Calculated properties

- InTaO4 (Cmmm): mBJ electron band mass 0.96 mₑ